Computed values

crystal; symmetry; system; method; result
stannite Cu2HgGeS4; I-42m; +0.75% biaxial strain in the (001) plane; SevenNet-0+D3(BJ) (machine-learned potential); lowest q = 0 optical phonon frequency ν_opt (minus sign if imaginary) 41.29 1/cm
SrCaCd4P4; C2/m, No. 12; -; PET-OMAD-S (machine-learned potential); "Voigt–Reuss–Hill shear modulus 34.41 GPa; E_VRH 85.64 GPa; ν_VRH 0.244; speed of sound (longitudinal, polycrystalline) 4.425 km s⁻¹; speed of sound (shear waves, polycrystal) 2.574 km s⁻¹; Debye temperature from elastic constants 301.5 K"